As measured, SrTiO3 (Pm-3m) has a formation enthalpy of -398.9 kcal/mol. According to r2SCAN, SrTiO3 [R3m] has a formation energy per atom of -3.5 eV/atom.

At the PBE level, Fe2CrO6 [I2_12_12_1] shows a formation energy per atom of -1.4 eV/atom.

At the r2SCAN level, beta-NaCaAlF6 shows a formation energy per atom of -3.8 eV/atom.

At the r²SCAN+rVV10 level, TlNbO4 [C2/c] shows a formation energy per atom of -2.0 eV/atom.

According to r2SCAN, KBa2NbO5 [C2] has a formation energy per atom of -2.9 eV/atom.

According to r²SCAN+U, Cu4VCl7 [F-43m] has a formation energy per atom of -0.9 eV/atom.

At the r²SCAN+U level, Li7CuFe2O10 [P-1] shows a formation energy per atom of -1.7 eV/atom.

At the r²SCAN+rVV10 level, CaPd5SiAs2 [Cmcm] shows a formation energy per atom of -0.6 eV/atom.

At the r2SCAN level, CsV3Sn4Sb [P6/mmm] shows a formation energy per atom of -0.2 eV/atom.

According to r2SCAN, Ni2Al [Cmmm] has a formation energy per atom of -0.5 eV/atom.

At the r2SCAN level, LuFe4Si2 [P42/mnm] shows a formation energy per atom of -0.4 eV/atom.

According to r²SCAN+rVV10, K2CN2 [I4/mmm] has a formation energy per atom of -0.6 eV/atom.

According to r²SCAN+U, Mn4Mo3O13 [P-43m] has a formation energy per atom of -1.9 eV/atom.

According to r2SCAN, Sr2MgGe2O7 [P-421m] has a formation energy per atom of -2.6 eV/atom.

At the r2SCAN level, MgPb5 [Cmcm] shows a formation energy per atom of 0.1 eV/atom.

At the r²SCAN+rVV10 level, K2NaInAs2 [Ibam] shows a formation energy per atom of -0.7 eV/atom.

According to r2SCAN, CsAu3O4 [C2/m] has a formation energy per atom of -0.5 eV/atom.

According to PBEsol, defect chalcopyrite CdAl2Te4 [I-4] has a formation energy per atom of -0.4 eV/atom.

At the PBE level, Mg3GaBN4 [P2/m] shows a formation energy per atom of -0.8 eV/atom.

According to HSE06, U4CPS2 [R-3m] has a formation energy per atom of -1.5 eV/atom.

At the r2SCAN level, KFeF3 [I4/mcm] shows a formation energy per atom of -2.7 eV/atom.

According to r²SCAN+rVV10, Cs4TlBr5 [C2/m] has a formation energy per atom of -1.8 eV/atom.

At the r2SCAN level, Rb6NaSbTe [Imm2] shows a formation energy per atom of -0.6 eV/atom.

In experiments on Ge2Sb2Te5 (layered tetradymite-like, P-3m1), the formation enthalpy is -96.16 kJ/mol (298 K, silver-saturated, extrapolated from 455-505 K, EMF of galvanic cells). At the rev-vdW-DF2 level, Ge2Sb2Te5 [P3m1] shows a formation energy per atom of -0.1 eV/atom.

At the r2SCAN level, NiMn2Cr2O8 [C2/m] shows a formation energy per atom of -2.0 eV/atom.

According to r2SCAN, Ca3La2GeSb3 [P6_3/mcm] has a formation energy per atom of -1.0 eV/atom.

At the r²SCAN+rVV10 level, CsK2VS4 [P-4] shows a formation energy per atom of -1.3 eV/atom.

At the r2SCAN level, TlAgV2O6 [C2/c] shows a formation energy per atom of -2.0 eV/atom.

At the r²SCAN+rVV10 level, Cs4Co3I12 [P2_1/c] shows a formation energy per atom of -0.8 eV/atom.

At the r2SCAN level, cristobalite-type BAsO4 [I-4] shows a formation energy per atom of -1.8 eV/atom.

At the r²SCAN+rVV10 level, ArFeF4 [P2_1/c] shows a formation energy per atom of -1.9 eV/atom.

According to r²SCAN+U, Rb2NiMnCl6 [P4/mmm] has a formation energy per atom of -1.7 eV/atom.